With r2SCAN-L, we obtain for a V_Hf× center (next to 4 Ge) in triclinic Hf3Ge (space group P1, #1) (32-atom simulation cell) a near-Fermi-level density of states (DOS, window half-width ≈ 0.4 eV) of 0.893 states/eV per atom.